Computed values

| Formula | Symmetry | System | Functional | Remark | Result |
|---|---|---|---|---|---|
| Ti4Si3GeTe4 | I-42m | - | vdW-DF3-opt2 | doubtful: it relaxed to a cell whose proportions differ from the given one's by over 8% | density of states within about 0.4 eV of the Fermi level 0.350 states/eV per atom; energy of mixing from TiGeTe and TiSiTe in the P4/nmm structure 3.036 meV/atom |
| Ir6Zn3ZrAl2 | Immm | -1.5% biaxial strain in the (100) plane | GGA-PBEsol | - | density of states within about 0.4 eV of the Fermi level 0.239 states/eV per atom; energy relative to the unstrained cell 8.868 meV/atom; mean in-plane stress, positive in tension -7.038 GPa |
| Pt2AgAu5 | I4/mmm | - | LDA | - | density of states within about 0.4 eV of the Fermi level 0.458 states/eV per atom |
| La2Co3AgSi4 | C222 | - | mBEEF | - | density of states within about 0.4 eV of the Fermi level 0.489 states/eV per atom; spin polarisation near the Fermi level 0.50 %; largest spin moment on one atom 1.395 μB |
| PbSi5C4Ge2 | P3m1 | - | LAK | - | density of states within about 0.4 eV of the Fermi level 0.133 states/eV per atom |
| La4PdPtSi6 | C2 | - | OFR2 | - | density of states within about 0.4 eV of the Fermi level 0.473 states/eV per atom; energy of mixing from La2PdSi3 and La2PtSi3 in the Imm2 structure -0.479 meV/atom |
| Ti6HfNb2In3 | Cmmm | - | mBEEF | - | density of states within about 0.4 eV of the Fermi level 1.120 states/eV per atom |
| Y3HfAl8 | P3m1 | fixed Sc3HfAl8 cell | BEEF-vdW | - | density of states within about 0.4 eV of the Fermi level 0.491 states/eV per atom |